Computed values

## Al13 Os4 (#12), relaxed using the r2SCAN functional, b the shortest axis and a the longest
LAK + Boltzmann transport with a constant mean free path results
remark: the same calculation in r2SCAN missed its lab check; so anisotropic that a polycrystal's value can lie far from the mean
apparent Hall density at T = 295 K based on the magnitude of the average RH: 0.753 ×10²² cm⁻³
Hall mobility at 295 K divided by the mean free path in nm: 3.32 cm2/V·s